Formula & Space group & Theory & Shear modulus G [GPa] & Young's modulus [GPa] \\
\hline
aluminum vanadium oxide (Al2VO4) & Imma & r²SCAN+U & 111 & 285 \\